| formula | symmetry | functional | result |
|---|---|---|---|
| sulvanite-type copper tantalum selenide | No. 215 | DFT (r2SCAN) | ΔHf -0.60 eV atom⁻¹ |
| SrLa3Ti4O12 | P1 | r2SCAN+U | electron effective mass mn* (density of states) 2.3 m0; effective conduction band density of states (300 K) 8.6e+19 per cm³; energy offset of the next same-spin conduction band 0.05 eV; effective mass of holes 6.5 m0; DOS effective mass m*_DOS (holes) 11 m0; valence band effective density of states Nv at 300 K 8.7e+20 per cm³ |
| Rb5NpS6 | C2/m | hybrid DFT (HSE06) | theoretical minimum vertical gap between the valence and conduction bands 1.83 eV; theoretical band gap in the presence of spin-orbit coupling 1.45 eV; theoretical lowest direct energy gap with spin–orbit effects 1.52 eV |
| Sc₂ZrRu₅Si₂ | No. 127 | DFT (r2SCAN) | electric field gradient (EFG) Vzz at scandium nuclei -1.87 ×10²¹ V/m²; ηQ(Sc) 0.85; magnitude of the Sc quadrupole coupling constant 9.94 MHz; highest-frequency Sc NQR line 1.97 MHz; electric field gradient (EFG) Vzz at zirconium nuclei -2.26 ×10²¹ V/m²; ηQ(Zr) 0.00 |